First-principles data

According to rev-vdW-DF2, Hf(NH)Br3 on Hf/N-terminated HfN(100) has a Bader charge on the adsorbate (net) of -1.12 e, a ΔWF on adsorption, 1.03 nm² per adsorbate of 0.75 eV and an ω_max of the adsorbate (harmonic) of 3427 cm-1. According to LAK ΔSCF on r²SCAN geometries, an O atom (neighbours Ga at 1.88 Å (which has 4 O), Ga at 2.09 Å (5 O), In at 2.15 Å (5 O)) in amorphous In-Ga-Zn oxide (In:Ga:Zn = 3:1:1) (defect-free, quenched sample 6) (remark: not checked against measurements; a learned potential made the glass) has a ΔE_B(O 1s) with respect to the pristine-film O average of -0.31 eV. According to DFT-r2SCAN, a Ga atom (bonded to 4 O; 2.74 Å from the defect) at an O vacancy (charge +2; the missing O was bonded to 3 Ga; nearest metals Ga at 1.6 Å, Ga at 2.1 Å, Ga at 2.7 Å, Ga at 2.7 Å and In at 3.2 Å) in InGaZnO4 quenched into the amorphous state at 3 K ps⁻¹ (remark: not checked against measurements; a learned potential made the glass; includes a lasting rearrangement of the glass; without the cell's charged background, about 0.2 eV higher per unit of positive charge; with the core hole its sign may differ) has an initial-state gallium 1s core-electron binding energy minus its mean value in the film without defects of 0.12 eV and an initial-state Ga 1s core-level binding energy shift relative to the same atom in the defect-free structure of 0.06 eV. At the RPBE//rev-vdW-DF2 level, the reaction CH3C(C)NC(CH2)NC(CH2)CH2* → CH3C(C)NCCH2* + CH2C(CH2)N* on Al/Cu-terminated η2-CuAl(001) (axes b < c < a) shows an E_a from the adsorbed reactant of 1.02 eV. According to r²SCAN molecular dynamics, one impact of a neutral 25 eV Kr atom on bare monoclinic HfO2(-111) slab (0° off-normal, 0 K slab, initial line of flight 0.80 Å from O (z = 1.2 Å) and 1.59 Å from Hf (z = 1.2 Å), depth z positive into the slab from the outermost host atom) (remark: one trajectory, not a mean) has an instantaneous penetration depth of the projectile at 48.9 fs of 0.17 Å, an instantaneous penetration depth of the projectile at 69.3 fs of 0.59 Å, an instantaneous penetration depth of the projectile at 138.4 fs of -0.04 Å, an instantaneous penetration depth of the projectile at 186.4 fs of -1.12 Å, an instantaneous penetration depth of the projectile at 234.4 fs of -2.34 Å and an instantaneous penetration depth of the projectile at 280.3 fs of -3.53 Å. At the DFT-HSE06 level, Zn_Zr in monoclinic ZrO2 (charge -1, spin 1/2, about C1 symmetry, nucleus: Zr with 7 O at 2.06 to 2.28 Å, 2.13 Å from the atom with the most spin) (remark: this charge is never the stable one; the isotropic part lacks core polarization) shows a ⁹¹Zr dipolar hyperfine term T (A∥ = a_iso + 2T) of 0.57 MHz. According to r²SCAN+rVV10, the reaction Si-O + CH3OH → Si-OCH3 + H-O of one molecule with one Si-O bond in a-SiO2 (1 OH per 6 Si, Si36O75H6 supercell) (one site chosen for a low-lying TS, d(Si–O) = 1.63 Å, ∠Si–O–Si = 136°, 4 O on the attacked Si, 2 Si on the leaving O) (remark: this method missed its lab check on reaction energies; the glass is a bond-switching model) has an E(product) − E(empty glass) − E(free molecule) of -0.17 eV. At the transition-state theory on HSE06-D3(BJ)//r²SCAN+rVV10 level, the etch step Br2(g) → Br (on a further H) + Br (on a further Si), with the surface's Si-Si and Si-H parted, which frees HBr, with the surface's Si-H formed (the first reaction of Br2 near the Si-Si back bond of (*Si)2SiBr2; once the site has reacted with 1 HBr) on Si(111), with one H on each top Si atom (1.15 nm² cell) (remark: r2SCAN+rVV10 missed its lab check on barriers; another bond may react more easily) shows a log10 of the reaction rate per free site (s⁻¹) from the gas at 1 Torr and 25 °C of -7.4, a log10 of the reaction rate per free site (s⁻¹) from the gas at 1 Torr and 250 °C of -3.4, a log10 of the reaction rate per free site (s⁻¹) from the gas at 1 Torr and 600 °C of -1.2, a common logarithm of the elementary-step rate constant in s⁻¹ at 25 °C, referenced to the adsorbed state of -3.9, a common logarithm of the elementary-step rate constant in s⁻¹ at 250 °C, referenced to the adsorbed state of 3.0 and a common logarithm of the elementary-step rate constant in s⁻¹ at 600 °C, referenced to the adsorbed state of 6.6. At the r²SCAN+rVV10 level, the band of the Mo-F stretch of F bonded to Mo and W (mixed with the W-F stretch of F bonded to Mo and W; 2 modes per cell) at the reacting site after the step MoF6 → MoF5* + F* on bare W(110) (1.1 nm² cell) (remark: such values missed their lab check in r2SCAN+rVV10; the product may have lower forms) shows an intensity-weighted ⟨ν̃_harm⟩ of 473 cm-1. At the RPBE//r²SCAN+rVV10 level, the ligand transfer F* + SiH2Cl2 → Cl* + SiH2FCl, which hands Cl to a top Zn atom (originally bonded to 4 F and 1 O) on F-terminated wurtzite ZnO(10-10) with 11.9 F/nm² (surface unit cell of 1.34 nm²) (remark: not checked against measurements; the surface is metastable, as it has a lower form) shows an E_ads before reaction (negative = bound) of 0.38 eV, a ΔE (separated reactants → separated products) of -0.79 eV, an energy of the adsorbed product state with respect to the separated reactants of -0.43 eV and a desorption energy of the volatile product of -0.36 eV. According to PBEsol ΔSCF on r²SCAN+rVV10 geometries, a surface Ta atom (bonded to 10 Ta, and to C and F of the adsorbate; 0.1 Å above the adsorbate-free surface's top heavy atom; one of 3 alike) beside reacted hexafluorobutadiene (split into 4 × F (on Ta) and C4F2 (on Ta)) on adsorbate-free Ta (110) facet (adsorbate coverage of 0.81 per nm²) (remark: its lab check passed, but had no case like this; other products may be lower) has a Ta 4f7/2 binding energy (referenced to the Fermi level, calibrated to one measured line) of 22.24 eV and a Ta 4f7/2 chemical shift referenced to the substrate's own Ta 4f7/2 line of 0.68 eV. At the r²SCAN on r²SCAN+rVV10 geometries level, a surface Cl atom (bonded to Si of the adsorbate; 2.3 Å above the adsorbate-free surface's top heavy atom) beside reacted SiH3(NiPr2) (split into C6H16ClNSi (with Cl from the slab, with no bond to the surface) and H (on Ge)) on Cl-terminated Si0.5Ge0.5(100)-(2×1) (one Cl per dimer atom) (adsorbate coverage of 0.82 per nm²) (remark: one random arrangement of the alloy; other products may be lower) shows an initial-state Bader charge of Cl (no core hole) of -0.78 e and a Bader atomic charge q(Cl) in the core-hole final state, hole charge counted of -0.01 e. According to r²SCAN+rVV10, one N2 molecule in borosilicate glass (Si30B8O72 model, Si:B = 15:4) (at rest in the deepest energy well of a single cell, centered 3.16 Å from the closest atom of the undisturbed matrix, with a closest contact of 3.08 Å between N and O) (remark: the glass is a bond-switching model) has a total Bader charge of the molecule of -0.01 e, a length of the intramolecular bond (r_intra) of 1.112 Å, a Δr_max of the host atoms of 0.08 Å and an energy cost of deforming the glass of 0.00 eV. At the PBEsol on HSE06 geometries level, F_O–F_O in rutile (TiO2) (charge +1, spin 1/2, about C1 symmetry, nucleus: Ti with 6 O at 1.86 to 2.03 Å, 2.87 Å from the atom with the most spin) (remark: hardly checked against measurements for such a metal; this charge is never the stable one; much of the isotropic part may be the PAW potential's error; the orbital term is left out, and may be large) shows a ⁴⁷Ti Fermi contact term a_iso of 3.72 MHz. According to harmonic transition-state theory on optB88-vdW//rev-vdW-DF2, the reaction Zr(CH3O)(MeCp)(CH3)* → Zr(CH3O)(CH3)* + (MeCp)* on Al-terminated D023-ZrAl3(110) (remark: the same calculation in rev-vdW-DF2 missed its lab check on barriers; the barrier may be too low, as DFT didn't follow the whole path; a much lower path may exist) has a log₁₀ of the forward rate constant k_f (s⁻¹) at 200 °C of -1.5, a log₁₀ of the forward rate constant k_f (s⁻¹) at 300 °C of 1.1, a log₁₀ of the forward rate constant k_f (s⁻¹) at 400 °C of 2.9 and a log10(k_rev/s⁻¹) at 300 °C, per site at unit coverages of 6.1. According to ωB97M-V/SMD//B3LYP-D4, the second transition state in the aqueous oxidation of the Si-Ge bond of SiH(OH)2-GeH3 (a cluster model of SiGe) by H2O2 with HCl (3 further explicit waters, etchant at 1 mol/L, its parts already together, multistep oxidation; at this point: H transfer) has a Wiberg bond order (WBO) of the silicon–germanium bond to the leaving group of 0.90, an intrinsic atomic orbital partial charge on the central silicon atom of 1.22 e and a leaving Ge atom charge (IAO) of 0.15 e.